DFT-LDA predicts that H_i^0 in Ti3Cr2Si3 in P63/mcm, No. 193 (32 atoms per supercell) (remark: doubtful: the average over energy may be far from the value at the Fermi level itself, and can even change the other way) has a density of states within about 0.4 eV of the Fermi energy of 0.823 states/eV per atom.
DFT-LDA gives NiCu2Al in R3m (remark: doubtful: it includes the strain energy of another functional's geometry) an E_f of -0.08 eV atom⁻¹.
r2SCAN+rVV10 gives a (101)-oriented ScCr2Ga4 surface in I4/mmm, No. 139 (slab thickness = 11.8 Å) (remark: doubtful: the cells may be in different spin or electronic states, so their differences needn't come from the stated change) a largest local spin magnetic moment μ_spin of 3.530 μB.
r²SCAN gives Mo_Sc in Sc2SbTe in R-3m, No. 166 (1 in every 14 substituted) a lattice parameter a of 4.164 Å, a c-axis lattice parameter of 20.23 Å, an average bond length at the dopant site (6 nearest neighbors) of 2.910 Å and a relative change in volume per atom of -0.945 %.
r²SCAN predicts that a neutral Au vacancy in Ti4AuAg in P4/mmm (24-atom cell, from the pure elements) has a defect formation energy of 2.20 eV.
HSE12 gives Sb6S2Te7 in C2/m, No. 12 a calculated bandgap of 0.66 eV.
HSE gives the (001) surface of Ti5O2 in C2/c (8.0 Å film) a vacuum work function of 2.95 eV.
r²SCAN gives the (10-10) facet of SnAs (tin arsenide) in P63/mmc, No. 194 (slab thickness = 10.3 Å) a calculated bandgap of 0.00 eV.
r²SCAN gives trirutile nickel tantalate a calculated largest spacing between adjacent energy levels near the Fermi level of 2.353 eV and a calculated HOMO-LUMO gap of 2.353 eV.
r2SCAN+D3(BJ) gives a sheet of Sn3S4Se2 in C2/m, No. 12 (2L) an average nearest-neighbour interatomic distance of 2.593 Å, a thickness t measured between outermost atomic centres of 9.368 Å and an average spacing between neighboring layers of 6.099 Å.
rVV10 predicts that Pd_Pt (site 2 of 4) in Pt9Zn2Sn in P4/mmm, No. 123 (1 in every 18 substituted) has a density of states within about 0.4 eV of the Fermi energy of 0.721 states/eV per atom.
r²SCAN predicts that a (100)-oriented RhCo2Pt surface in I-4m2, No. 119 (slab thickness = 7.4 Å) has an average nearest-neighbour interatomic distance of 2.551 Å, a separation of the film's two opposite outermost atomic planes of 5.647 Å and a shortest interatomic distance of 2.532 Å.
r2SCAN+D3(BJ) gives a (100)-oriented Hg2ZnO3 surface in Cmc21, No. 36 (slab thickness = 10.5 Å) an EA of 4.81 eV.
PET-OMat-S (machine-learned potential) predicts that Va_Zn^0 in BaAg10Zn2 in P-1, No. 2 (26-atom supercell, referenced to the pure elements) has a defect formation energy of 0.95 eV.
r2SCAN+rVV10 predicts that Bi_Te (site 4 of 4) in rhombohedral GST-427 (1 in every 28 substituted) has a lattice parameter a of 4.219 Å, a c-axis lattice parameter of 72.74 Å, an average bond length at the dopant site (6 nearest neighbors) of 2.944 Å and a relative change in volume per atom of -0.322 %.
HSE gives Zn6S5Se in Cm, No. 8 a calculated largest spacing between adjacent energy levels near the Fermi level of 2.679 eV and a calculated HOMO-LUMO gap of 2.679 eV.
GGA-PBEsol gives Va_Rh^0 (next to 6 Ga and 3 Mg) in MgRhGa in P31m, No. 157 (27-atom supercell, referenced to the pure elements) a defect formation energy of 1.43 eV.
optB88-vdW gives W substituting for Re in NaReF6 in Fm-3m (1 in 4) a density of states within about 0.4 eV of the Fermi energy of 0.582 states/eV per atom, a spin polarization near the Fermi level of 64.50 %, a net spin magnetisation per cell of 6.443 μB and a largest local spin magnetic moment μ_spin of 1.523 μB.
MS0 predicts that In4BiTe2 in I41/amd has a calculated HOMO-LUMO gap of 0.000 eV.
r²SCAN predicts that Mn substituting for In (site 2 of 2) in monoclinic InVO4 in C2/m (1 in 4) has a substitutional energy of 0.00 eV.
r2SCAN+rVV10 gives the (11-20) facet of RbNiBr3 (rubidium nickel tribromide) in P63/mmc, No. 194 (slab thickness = 7.2 Å) (remark: not the ground state; doubtful: it includes the strain energy of another functional's geometry) a specific surface energy of 0.22 J m⁻².
DFT-LDA gives Zn_S in InS (indium monosulfide) in Pnnm, No. 58 (1 in every 16 substituted) (remark: doubtful: it includes the strain energy of another functional's geometry) a substitutional energy of 2.13 eV.
HSE gives a (110)-oriented Heusler MnPd2Sn surface (slab thickness = 8.9 Å) (remark: doubtful) a spin polarization near the Fermi level of -2.28 %.
HSE predicts that a (11-20)-oriented Ga2BP3 surface in P3m1, No. 156 (slab thickness = 7.3 Å) has a specific surface energy of 0.65 J m⁻².